Relaxed structures from a DFT study of Nb at the coincidence interface of Mo(110) with N-terminated WC-type TaN(0001)

They can include metastable forms and reference structures, such as a clean host or a free molecule. Learned potentials proposed many of the starting structures, and made any amorphous part.

A periodic cell (Mo88N56NbTa42), relaxed in r2SCAN with the first 43 atoms held:
187
Lattice="0 7.7175 0 -13.6428 0 0 0.6107 1.8029 22.695" pbc="T T T"
Ta -2.503 2.002 19.205
Ta -5.38 2.527 19.199
Ta -0.578 4.255 19.222
Ta -3.467 4.739 19.202
Ta -6.343 5.292 19.223
Ta -1.54 6.986 19.209
Ta -4.421 7.488 19.194
Ta -7.311 8.058 19.226
Ta 0.396 9.234 19.241
Ta -8.296 3.112 19.259
Ta -11.268 3.704 19.316
Ta -9.288 5.874 19.284
Ta -12.262 6.477 19.276
Ta -10.272 8.638 19.3
N -6.949 1.996 20.497
N -7.91 4.771 20.52
N -5.987 6.945 20.514
N -8.869 7.511 20.513
N -9.873 2.564 20.58
N -13.005 3.226 20.629
N -2.207 3.646 20.614
N -5.044 4.138 20.58
N -0.305 5.943 20.621
N -3.147 6.373 20.606
N -12.034 8.201 20.637
N -1.248 8.647 20.626
N -4.09 9.1 20.596
N -10.993 5.407 20.696
Mo -2.553 1.939 22.058
Mo -5.4 2.187 22.071
Mo -0.736 4.326 22.074
Mo -3.5 4.634 22.053
Mo -12.505 6.724 22.143
Mo -1.613 6.983 22.061
Mo -4.436 7.294 22.051
Mo 0.211 9.377 22.099
Mo -10.798 1.793 22.237
Mo -8.129 2.03 22.219
Mo -9.119 4.539 22.16
Mo -6.352 4.677 22.176
Mo -9.86 7.12 22.222
Mo -7.203 7.239 22.205
Mo -11.783 4.179 22.285
Mo -2.374 1.404 1.628
Mo -7.855 1.487 1.62
Mo -5.092 1.488 1.607
Mo -3.272 4.014 1.605
Mo -6.008 4.062 1.603
Mo -1.458 6.509 1.639
Mo -6.918 6.637 1.622
Mo -4.185 6.613 1.597
Mo -11.495 3.93 1.744
Mo -0.557 3.91 1.678
Mo -8.783 4.031 1.652
Mo -12.416 6.472 1.734
Mo -9.679 6.582 1.733
Mo -13.32 1.317 1.754
Mo -10.591 1.397 1.759
Mo -9.654 2.7 3.93
Mo -1.491 2.737 3.904
Mo -6.933 2.757 3.87
Mo -4.206 2.758 3.856
Mo -13.314 5.278 3.937
Mo -10.568 5.269 3.945
Mo -7.835 5.305 3.887
Mo -5.111 5.336 3.859
Mo -2.395 5.313 3.882
Mo -8.745 7.861 3.917
Mo -6.022 7.912 3.857
Mo -3.299 7.893 3.867
Mo -0.583 7.862 3.929
Mo -12.408 2.701 3.965
Mo -11.487 7.839 3.964
Mo -7.835 1.418 6.111
Mo -5.123 1.451 6.064
Mo -2.391 1.467 6.108
Mo -8.747 3.985 6.128
Mo -6.025 4.008 6.069
Mo -3.292 4.036 6.099
Mo -9.663 6.556 6.134
Mo -6.933 6.571 6.082
Mo -4.207 6.598 6.08
Mo -1.483 6.608 6.126
Mo -13.315 1.448 6.165
Mo -10.577 1.414 6.152
Mo -11.491 3.994 6.159
Mo -0.587 4.035 6.161
Mo -12.408 6.578 6.167
Mo -6.949 2.65 8.349
Mo -4.204 2.798 8.283
Mo -7.865 5.2 8.319
Mo -5.126 5.321 8.282
Mo -8.763 7.763 8.328
Mo -6.045 7.833 8.317
Mo -3.271 7.997 8.277
Mo -9.653 2.616 8.351
Mo -12.366 2.699 8.413
Mo -1.471 2.836 8.397
Mo -10.554 5.203 8.37
Mo -13.278 5.316 8.414
Mo -2.401 5.431 8.388
Mo -11.451 7.801 8.397
Mo -0.55 7.935 8.412
Mo -10.268 1.03 10.642
Mo -13.157 1.425 10.632
Mo -2.412 1.818 10.611
Mo -5.373 2.537 10.629
Mo -8.346 3.253 10.649
Mo -11.238 3.748 10.642
Mo -0.486 4.107 10.625
Mo -3.416 4.471 10.612
Mo -6.361 5.316 10.636
Mo -9.306 6.004 10.645
Mo -12.205 6.452 10.641
Mo -1.432 6.802 10.601
Nb -4.391 7.35 10.62
Mo -7.37 8.181 10.644
N -4.11 1.387 12.02
N -2.118 3.581 12.042
N -5.101 4.187 12.038
N -3.106 6.334 12.033
N -6.088 6.985 12.048
N -1.148 8.562 12.045
N -7.074 2.066 12.062
N -9.957 2.636 12.071
N -12.85 3.107 12.067
N -8.042 4.841 12.076
N -10.919 5.376 12.069
N -0.178 5.828 12.061
N -8.996 7.6 12.071
N -11.881 8.103 12.069
Ta -2.483 1.964 13.444
Ta -3.456 4.724 13.442
Ta -1.503 6.931 13.448
Ta -4.435 7.49 13.45
Ta -13.196 1.452 13.47
Ta -5.414 2.547 13.451
Ta -8.341 3.148 13.479
Ta -11.253 3.689 13.484
Ta -0.525 4.191 13.462
Ta -6.394 5.326 13.46
Ta -9.313 5.908 13.485
Ta -12.223 6.431 13.478
Ta -7.367 8.096 13.468
Ta -10.283 8.66 13.485
N -4.107 1.44 14.884
N -7.037 2.018 14.909
N -9.961 2.584 14.937
N -12.871 3.115 14.921
N -2.154 3.641 14.887
N -5.085 4.202 14.888
N -8.013 4.784 14.923
N -10.931 5.335 14.937
N -0.202 5.862 14.908
N -3.127 6.394 14.883
N -6.063 6.967 14.9
N -8.988 7.544 14.93
N -11.901 8.085 14.93
N -1.178 8.609 14.895
Ta -2.483 1.997 16.325
Ta -5.408 2.548 16.327
Ta -0.534 4.216 16.346
Ta -3.457 4.749 16.322
Ta -6.384 5.31 16.341
Ta -1.508 6.964 16.332
Ta -4.432 7.505 16.321
Ta 0.44 1.467 16.359
Ta -8.335 3.119 16.369
Ta -11.257 3.679 16.392
Ta -9.31 5.88 16.382
Ta -12.23 6.433 16.377
Ta -7.36 8.073 16.351
Ta -10.284 8.64 16.387
N -4.1 1.437 17.748
N -7.023 2.003 17.768
N -9.96 2.574 17.828
N -12.885 3.142 17.807
N -2.163 3.657 17.761
N -5.073 4.194 17.755
N -8.003 4.768 17.789
N -10.941 5.336 17.839
N -0.217 5.889 17.787
N -3.131 6.402 17.751
N -6.044 6.954 17.757
N -8.983 7.526 17.804
N -11.914 8.101 17.819
N -1.19 8.631 17.771

A periodic cell (Mo88N56NbTa42), relaxed in r2SCAN with the first 43 atoms held:
187
Lattice="0 7.7175 0 -13.6428 0 0 0.6107 1.8029 22.695" pbc="T T T"
Ta -2.503 2.002 19.205
Ta -5.38 2.527 19.199
Ta -0.578 4.255 19.222
Ta -3.467 4.739 19.202
Ta -6.343 5.292 19.223
Ta -1.54 6.986 19.209
Ta -4.421 7.488 19.194
Ta -7.311 8.058 19.226
Ta 0.396 9.234 19.241
Ta -8.296 3.112 19.259
Ta -11.268 3.704 19.316
Ta -9.288 5.874 19.284
Ta -12.262 6.477 19.276
Ta -10.272 8.638 19.3
N -6.949 1.996 20.497
N -7.91 4.771 20.52
N -5.987 6.945 20.514
N -8.869 7.511 20.513
N -9.873 2.564 20.58
N -13.005 3.226 20.629
N -2.207 3.646 20.614
N -5.044 4.138 20.58
N -0.305 5.943 20.621
N -3.147 6.373 20.606
N -12.034 8.201 20.637
N -1.248 8.647 20.626
N -4.09 9.1 20.596
N -10.993 5.407 20.696
Mo -2.553 1.939 22.058
Mo -5.4 2.187 22.071
Mo -0.736 4.326 22.074
Mo -3.5 4.634 22.053
Mo -12.505 6.724 22.143
Mo -1.613 6.983 22.061
Mo -4.436 7.294 22.051
Mo 0.211 9.377 22.099
Mo -10.798 1.793 22.237
Mo -8.129 2.03 22.219
Mo -9.119 4.539 22.16
Mo -6.352 4.677 22.176
Mo -9.86 7.12 22.222
Mo -7.203 7.239 22.205
Mo -11.783 4.179 22.285
Mo -2.375 1.408 1.629
Mo -7.856 1.49 1.62
Mo -5.094 1.489 1.605
Mo -3.273 4.015 1.606
Mo -6.01 4.065 1.602
Mo -1.46 6.513 1.64
Mo -6.919 6.639 1.621
Mo -4.186 6.617 1.597
Mo -11.498 3.934 1.744
Mo -0.558 3.915 1.676
Mo -8.785 4.033 1.652
Mo -12.418 6.475 1.733
Mo -9.681 6.586 1.733
Mo -13.323 1.321 1.756
Mo -10.592 1.4 1.757
Mo -9.659 2.706 3.928
Mo -1.496 2.74 3.911
Mo -6.934 2.762 3.867
Mo -4.21 2.766 3.853
Mo -13.319 5.284 3.941
Mo -10.571 5.273 3.943
Mo -7.839 5.314 3.885
Mo -5.112 5.341 3.859
Mo -2.398 5.321 3.881
Mo -8.746 7.865 3.916
Mo -6.025 7.917 3.86
Mo -3.301 7.899 3.868
Mo -0.585 7.866 3.928
Mo -12.412 2.706 3.963
Mo -11.49 7.845 3.964
Mo -10.584 1.422 6.146
Mo -7.84 1.427 6.107
Mo -5.12 1.452 6.066
Mo -2.391 1.473 6.101
Mo -8.751 3.994 6.125
Mo -6.035 4.02 6.058
Mo -3.298 4.051 6.096
Mo -9.665 6.563 6.133
Mo -6.932 6.578 6.087
Mo -4.209 6.612 6.091
Mo -1.495 6.624 6.141
Mo -13.323 1.457 6.168
Mo -11.496 4.003 6.16
Mo -0.586 4.043 6.155
Mo -12.41 6.585 6.165
Mo -4.18 2.83 8.232
Mo -9.666 2.629 8.342
Mo -6.959 2.655 8.32
Mo -7.865 5.216 8.327
Mo -5.127 5.315 8.298
Mo -8.774 7.775 8.321
Mo -6.049 7.847 8.323
Mo -12.366 2.703 8.412
Mo -1.472 2.84 8.399
Mo -10.554 5.21 8.373
Mo -13.288 5.327 8.416
Mo -2.393 5.443 8.377
Mo -11.46 7.809 8.391
Mo -0.559 7.943 8.412
Mo -3.315 8.017 8.353
Mo -10.269 1.026 10.642
Mo -13.165 1.428 10.634
Mo -2.402 1.788 10.593
Nb -5.366 2.474 10.623
Mo -8.352 3.237 10.642
Mo -11.234 3.749 10.642
Mo -0.479 4.109 10.622
Mo -3.377 4.588 10.624
Mo -6.363 5.367 10.634
Mo -9.313 6.012 10.643
Mo -12.203 6.451 10.639
Mo -1.454 6.796 10.619
Mo -4.377 7.284 10.635
Mo -7.344 8.126 10.646
N -4.091 1.373 12.02
N -2.12 3.578 12.031
N -5.098 4.178 12.038
N -3.093 6.325 12.036
N -7.06 2.05 12.06
N -9.956 2.63 12.07
N -12.848 3.107 12.067
N -8.036 4.835 12.066
N -10.917 5.373 12.07
N -0.175 5.829 12.062
N -6.084 6.979 12.056
N -9.001 7.598 12.076
N -11.882 8.103 12.068
N -1.148 8.555 12.051
Ta -2.479 1.958 13.439
Ta -3.458 4.715 13.445
Ta -4.43 7.485 13.447
Ta -13.193 1.45 13.47
Ta -5.41 2.54 13.454
Ta -8.337 3.141 13.475
Ta -11.251 3.687 13.484
Ta -0.524 4.189 13.461
Ta -6.388 5.317 13.46
Ta -9.31 5.903 13.483
Ta -12.222 6.429 13.478
Ta -1.497 6.93 13.455
Ta -7.366 8.094 13.469
Ta -10.281 8.657 13.485
N -4.102 1.433 14.884
N -7.037 2.014 14.911
N -9.958 2.582 14.936
N -12.869 3.114 14.921
N -2.152 3.638 14.887
N -5.082 4.2 14.891
N -8.011 4.779 14.921
N -10.929 5.333 14.936
N -0.199 5.859 14.91
N -3.127 6.391 14.884
N -6.059 6.964 14.898
N -8.986 7.541 14.93
N -11.899 8.083 14.93
N -1.176 8.607 14.896
Ta -2.481 1.995 16.324
Ta -5.406 2.545 16.327
Ta -0.532 4.215 16.346
Ta -3.456 4.747 16.323
Ta -6.383 5.307 16.341
Ta -1.507 6.963 16.334
Ta -4.43 7.502 16.322
Ta 0.441 1.466 16.36
Ta -8.334 3.117 16.368
Ta -11.255 3.678 16.391
Ta -9.309 5.877 16.381
Ta -12.228 6.432 16.377
Ta -7.358 8.07 16.351
Ta -10.283 8.638 16.387
N -4.099 1.436 17.748
N -7.022 2.002 17.767
N -9.959 2.573 17.828
N -12.884 3.142 17.807
N -2.162 3.655 17.761
N -5.073 4.193 17.755
N -8.002 4.766 17.789
N -10.94 5.335 17.838
N -0.216 5.888 17.788
N -3.13 6.401 17.751
N -6.043 6.952 17.757
N -8.983 7.525 17.804
N -11.913 8.1 17.819
N -1.19 8.631 17.772

A periodic cell (Mo88N56NbTa42), relaxed in r2SCAN with the first 43 atoms held:
187
Lattice="0 7.7175 0 -13.6428 0 0 0.6107 1.8029 22.695" pbc="T T T"
Ta -2.503 2.002 19.205
Ta -5.38 2.527 19.199
Ta -0.578 4.255 19.222
Ta -3.467 4.739 19.202
Ta -6.343 5.292 19.223
Ta -1.54 6.986 19.209
Ta -4.421 7.488 19.194
Ta -7.311 8.058 19.226
Ta 0.396 9.234 19.241
Ta -8.296 3.112 19.259
Ta -11.268 3.704 19.316
Ta -9.288 5.874 19.284
Ta -12.262 6.477 19.276
Ta -10.272 8.638 19.3
N -6.949 1.996 20.497
N -7.91 4.771 20.52
N -5.987 6.945 20.514
N -8.869 7.511 20.513
N -9.873 2.564 20.58
N -13.005 3.226 20.629
N -2.207 3.646 20.614
N -5.044 4.138 20.58
N -0.305 5.943 20.621
N -3.147 6.373 20.606
N -12.034 8.201 20.637
N -1.248 8.647 20.626
N -4.09 9.1 20.596
N -10.993 5.407 20.696
Mo -2.553 1.939 22.058
Mo -5.4 2.187 22.071
Mo -0.736 4.326 22.074
Mo -3.5 4.634 22.053
Mo -12.505 6.724 22.143
Mo -1.613 6.983 22.061
Mo -4.436 7.294 22.051
Mo 0.211 9.377 22.099
Mo -10.798 1.793 22.237
Mo -8.129 2.03 22.219
Mo -9.119 4.539 22.16
Mo -6.352 4.677 22.176
Mo -9.86 7.12 22.222
Mo -7.203 7.239 22.205
Mo -11.783 4.179 22.285
Mo -2.373 1.402 1.626
Mo -7.854 1.484 1.621
Mo -5.091 1.483 1.608
Mo -3.272 4.009 1.607
Mo -6.008 4.059 1.602
Mo -1.457 6.506 1.638
Mo -6.917 6.634 1.623
Mo -4.183 6.61 1.599
Mo -11.495 3.926 1.744
Mo -0.556 3.907 1.678
Mo -8.782 4.027 1.653
Mo -12.415 6.468 1.731
Mo -9.679 6.578 1.734
Mo -13.32 1.314 1.755
Mo -10.589 1.393 1.758
Mo -9.653 2.693 3.932
Mo -6.929 2.747 3.873
Mo -1.491 2.727 3.907
Mo -4.206 2.752 3.854
Mo -13.314 5.271 3.939
Mo -10.566 5.262 3.944
Mo -7.835 5.298 3.885
Mo -5.109 5.329 3.858
Mo -2.394 5.306 3.882
Mo -8.743 7.853 3.918
Mo -6.023 7.903 3.858
Mo -3.297 7.885 3.871
Mo -0.58 7.857 3.923
Mo -12.405 2.694 3.962
Mo -11.485 7.832 3.965
Mo -7.832 1.406 6.115
Mo -5.116 1.438 6.078
Mo -2.388 1.456 6.109
Mo -8.747 3.974 6.128
Mo -6.028 3.996 6.062
Mo -3.293 4.024 6.091
Mo -0.577 4.021 6.15
Mo -9.659 6.544 6.137
Mo -6.929 6.56 6.085
Mo -4.21 6.596 6.078
Mo -1.486 6.599 6.136
Mo -13.316 1.437 6.168
Mo -10.575 1.403 6.151
Mo -11.491 3.985 6.16
Mo -12.402 6.568 6.163
Mo -9.654 2.606 8.347
Mo -6.954 2.629 8.343
Mo -4.207 2.792 8.276
Mo -7.856 5.184 8.323
Mo -5.122 5.302 8.279
Mo -2.371 5.423 8.329
Mo -8.754 7.747 8.332
Mo -6.043 7.802 8.336
Mo -3.297 7.984 8.327
Mo -12.358 2.688 8.411
Mo -1.475 2.825 8.402
Mo -10.548 5.193 8.375
Mo -13.273 5.308 8.415
Mo -11.451 7.793 8.397
Mo -0.55 7.932 8.406
Mo -10.271 1.031 10.641
Mo -13.166 1.421 10.633
Mo -2.437 1.733 10.593
Mo -5.369 2.467 10.63
Mo -8.336 3.237 10.65
Mo -11.239 3.748 10.642
Mo -0.467 4.115 10.613
Nb -3.424 4.555 10.612
Mo -6.376 5.392 10.634
Mo -9.305 6.006 10.642
Mo -12.198 6.45 10.637
Mo -1.443 6.818 10.615
Mo -4.401 7.393 10.635
Mo -7.361 8.192 10.653
N -4.104 1.388 12.018
N -2.128 3.59 12.047
N -5.107 4.19 12.029
N -3.12 6.332 12.025
N -7.076 2.071 12.07
N -9.956 2.637 12.07
N -12.851 3.106 12.066
N -8.034 4.84 12.068
N -10.916 5.375 12.069
N -0.178 5.834 12.056
N -6.101 7.003 12.052
N -8.996 7.605 12.07
N -11.882 8.103 12.067
N -1.148 8.562 12.051
Ta -2.48 1.969 13.441
Ta -5.418 2.553 13.45
Ta -3.461 4.725 13.449
Ta -4.437 7.493 13.447
Ta -13.197 1.454 13.47
Ta -8.342 3.151 13.479
Ta -11.253 3.69 13.483
Ta -0.529 4.191 13.458
Ta -6.394 5.326 13.459
Ta -9.312 5.909 13.482
Ta -12.225 6.432 13.477
Ta -1.506 6.935 13.451
Ta -7.37 8.102 13.472
Ta -10.284 8.662 13.484
N -4.108 1.441 14.881
N -7.038 2.022 14.911
N -9.962 2.585 14.937
N -12.872 3.117 14.92
N -2.153 3.642 14.889
N -5.089 4.203 14.891
N -8.014 4.786 14.923
N -10.931 5.337 14.936
N -0.204 5.863 14.907
N -3.131 6.4 14.885
N -6.062 6.97 14.899
N -8.989 7.546 14.931
N -11.901 8.086 14.929
N -1.18 8.611 14.894
Ta -2.483 1.998 16.324
Ta -5.409 2.549 16.327
Ta -0.534 4.217 16.345
Ta -3.458 4.75 16.323
Ta -6.385 5.312 16.341
Ta -1.509 6.966 16.333
Ta -4.433 7.507 16.321
Ta 0.439 1.468 16.359
Ta -8.336 3.12 16.369
Ta -11.257 3.68 16.391
Ta -9.311 5.881 16.381
Ta -12.231 6.434 16.376
Ta -7.361 8.074 16.352
Ta -10.285 8.641 16.387
N -4.1 1.438 17.748
N -7.024 2.004 17.768
N -9.961 2.574 17.828
N -12.885 3.143 17.807
N -2.163 3.657 17.761
N -5.073 4.195 17.755
N -8.003 4.768 17.789
N -10.941 5.336 17.838
N -0.217 5.889 17.787
N -3.131 6.403 17.751
N -6.045 6.954 17.757
N -8.984 7.527 17.804
N -11.914 8.102 17.819
N -1.191 8.632 17.771

A periodic cell (Mo88N56NbTa42), relaxed in r2SCAN with the first 43 atoms held:
187
Lattice="0 7.7175 0 -13.6428 0 0 0.6107 1.8029 22.695" pbc="T T T"
Ta -2.503 2.002 19.205
Ta -5.38 2.527 19.199
Ta -0.578 4.255 19.222
Ta -3.467 4.739 19.202
Ta -6.343 5.292 19.223
Ta -1.54 6.986 19.209
Ta -4.421 7.488 19.194
Ta -7.311 8.058 19.226
Ta 0.396 9.234 19.241
Ta -8.296 3.112 19.259
Ta -11.268 3.704 19.316
Ta -9.288 5.874 19.284
Ta -12.262 6.477 19.276
Ta -10.272 8.638 19.3
N -6.949 1.996 20.497
N -7.91 4.771 20.52
N -5.987 6.945 20.514
N -8.869 7.511 20.513
N -9.873 2.564 20.58
N -13.005 3.226 20.629
N -2.207 3.646 20.614
N -5.044 4.138 20.58
N -0.305 5.943 20.621
N -3.147 6.373 20.606
N -12.034 8.201 20.637
N -1.248 8.647 20.626
N -4.09 9.1 20.596
N -10.993 5.407 20.696
Mo -2.553 1.939 22.058
Mo -5.4 2.187 22.071
Mo -0.736 4.326 22.074
Mo -3.5 4.634 22.053
Mo -12.505 6.724 22.143
Mo -1.613 6.983 22.061
Mo -4.436 7.294 22.051
Mo 0.211 9.377 22.099
Mo -10.798 1.793 22.237
Mo -8.129 2.03 22.219
Mo -9.119 4.539 22.16
Mo -6.352 4.677 22.176
Mo -9.86 7.12 22.222
Mo -7.203 7.239 22.205
Mo -11.783 4.179 22.285
Mo -2.372 1.396 1.628
Mo -7.853 1.48 1.621
Mo -5.091 1.48 1.606
Mo -3.27 4.006 1.606
Mo -6.007 4.056 1.603
Mo -1.456 6.503 1.638
Mo -6.917 6.63 1.622
Mo -4.183 6.606 1.599
Mo -11.493 3.923 1.743
Mo -0.555 3.904 1.677
Mo -8.782 4.024 1.653
Mo -12.414 6.465 1.733
Mo -9.678 6.575 1.733
Mo -13.318 1.31 1.755
Mo -10.589 1.388 1.759
Mo -9.651 2.686 3.931
Mo -6.931 2.739 3.869
Mo -4.204 2.743 3.853
Mo -1.49 2.719 3.908
Mo -13.312 5.266 3.934
Mo -10.565 5.254 3.945
Mo -7.834 5.29 3.887
Mo -5.111 5.32 3.857
Mo -2.393 5.298 3.885
Mo -8.741 7.844 3.92
Mo -0.579 7.847 3.926
Mo -6.019 7.894 3.862
Mo -3.296 7.877 3.867
Mo -12.405 2.686 3.964
Mo -11.482 7.826 3.965
Mo -7.832 1.394 6.116
Mo -5.119 1.421 6.064
Mo -2.387 1.442 6.098
Mo -8.744 3.961 6.129
Mo -6.026 3.983 6.061
Mo -3.296 4.019 6.088
Mo -9.658 6.533 6.136
Mo -6.925 6.545 6.091
Mo -4.205 6.578 6.092
Mo -1.482 6.588 6.131
Mo -13.309 1.427 6.163
Mo -10.575 1.392 6.152
Mo -11.487 3.975 6.159
Mo -0.581 4.01 6.159
Mo -12.403 6.556 6.166
Mo -6.944 2.607 8.341
Mo -4.2 2.76 8.258
Mo -7.853 5.165 8.322
Mo -5.13 5.255 8.3
Mo -8.756 7.735 8.33
Mo -6.048 7.785 8.339
Mo -3.302 7.953 8.313
Mo -9.649 2.595 8.35
Mo -12.354 2.677 8.413
Mo -1.461 2.821 8.361
Mo -10.544 5.181 8.377
Mo -13.273 5.303 8.411
Mo -2.392 5.405 8.371
Mo -11.444 7.782 8.397
Mo -0.552 7.916 8.408
Mo -10.272 1.033 10.641
Mo -13.151 1.429 10.625
Nb -2.456 1.808 10.605
Mo -5.38 2.585 10.625
Mo -8.34 3.248 10.645
Mo -11.234 3.75 10.64
Mo -0.474 4.123 10.622
Mo -3.435 4.59 10.631
Mo -6.369 5.401 10.645
Mo -9.309 6.014 10.641
Mo -12.205 6.446 10.64
Mo -1.46 6.759 10.601
Mo -4.393 7.33 10.626
Mo -7.356 8.183 10.65
N -4.122 1.406 12.013
N -2.139 3.588 12.038
N -5.12 4.218 12.04
N -3.112 6.338 12.023
N -7.07 2.075 12.062
N -9.955 2.64 12.069
N -12.852 3.112 12.063
N -8.035 4.85 12.068
N -10.917 5.378 12.068
N -0.177 5.834 12.062
N -6.101 7.013 12.058
N -8.996 7.61 12.069
N -11.883 8.103 12.068
N -1.157 8.57 12.058
Ta -5.42 2.558 13.45
Ta -3.462 4.732 13.447
Ta -1.503 6.942 13.449
Ta -4.441 7.504 13.444
Ta -13.2 1.455 13.467
Ta -2.487 1.972 13.451
Ta -8.343 3.156 13.477
Ta -11.255 3.694 13.483
Ta -0.532 4.196 13.46
Ta -6.398 5.337 13.464
Ta -9.314 5.914 13.482
Ta -12.226 6.435 13.478
Ta -7.372 8.109 13.47
Ta -10.285 8.665 13.483
N -4.113 1.445 14.884
N -7.04 2.027 14.911
N -9.962 2.589 14.936
N -12.874 3.12 14.919
N -2.156 3.65 14.89
N -5.088 4.21 14.89
N -8.016 4.79 14.923
N -10.933 5.339 14.936
N -0.205 5.866 14.907
N -3.133 6.403 14.882
N -6.063 6.977 14.9
N -8.991 7.549 14.93
N -11.903 8.089 14.928
N -1.179 8.613 14.897
Ta -2.485 2.001 16.326
Ta -5.41 2.553 16.328
Ta -0.535 4.22 16.345
Ta -3.459 4.754 16.323
Ta -6.386 5.315 16.342
Ta -1.51 6.968 16.333
Ta -4.434 7.51 16.321
Ta 0.439 1.471 16.359
Ta -8.337 3.123 16.368
Ta -11.258 3.682 16.39
Ta -9.312 5.883 16.381
Ta -12.231 6.436 16.376
Ta -7.362 8.078 16.352
Ta -10.286 8.643 16.386
N -4.101 1.44 17.748
N -7.024 2.006 17.768
N -9.961 2.576 17.828
N -12.886 3.144 17.807
N -2.164 3.659 17.761
N -5.074 4.197 17.756
N -8.004 4.77 17.79
N -10.941 5.337 17.838
N -0.218 5.89 17.787
N -3.132 6.404 17.751
N -6.045 6.956 17.757
N -8.985 7.528 17.804
N -11.915 8.103 17.819
N -1.191 8.633 17.771
